DFT results

GGA-PBEsol predicts that MgScTi2N (P4/mmm) has a lowest zone-centre optic mode frequency (negative when imaginary) of 225.4 cm^-1, a 300 K lattice-scattering resistivity in the basal plane of 31.77 μΩ-cm, a phonon-limited electrical resistivity ρ_c at 300 K of 22.62 μΩ-cm, an e-ph coupling constant of 0.276 and an average distance an electron travels between collisions at 300 K of 5.558 nm. HISS gives Al3GaP2As2 (Amm2) (-0.8% uniaxial strain along [100]) a computed direct gap E_g,dir of 2.416 eV. GGA-PBEsol gives ScTaAl4 (F-43m) an average DOS within approximately ±0.2 eV of the Fermi level of 0.278 states/eV per atom, a Voigt–Reuss–Hill shear modulus of 98.21 GPa, a Hill-averaged Young's modulus of 233.0 GPa, a single-crystal elastic constant C11 of 265.2 GPa, a single-crystal elastic constant C12 of 53.01 GPa and a single-crystal elastic constant C44 of 93.29 GPa. HLE16 predicts that GaAsSiSe (P3m1) has a harmonic mean of the directional hole effective masses of 0.477 m₀.